First-principles data

amorphous InGaZnO4 (cooled at 3 K/ps), O atom (bonded to 3 In and 1 Zn; 3.99 Å from the defect) at an O vacancy holding one H (charge -1; as H on metal; the missing O was bonded to 2 Ga and 1 Zn; nearest metals Zn at 1.4 Å, Ga at 1.4 Å, Ga at 2.0 Å, Zn at 3.4 Å and Zn at 3.7 Å) / r2SCAN (remark: such values missed their lab check; a learned potential made the glass; it may ionize in a larger cell; metals trap two of the electrons, and in HSE06 such forms are almost never as stable as charge +1) / electric quadrupole coupling constant C_Q of the O-17 nucleus: 1.89 MHz / electric field gradient asymmetry parameter: 0.52